compound, symmetry, functional, mass density [g/cm³], decomposition energy (negative if stable) [meV atom⁻¹], cohesive energy E_c [eV/atom], DOS at E_F [per eV per atom]
In4W6N9, P-6m2, r2SCAN+rVV10, 11.87, 9, 5.96, 0.25
cubic Zr15Ni16Sn16Sb, I-43m, r2SCAN, 7.82, 31, 5.16, 0.12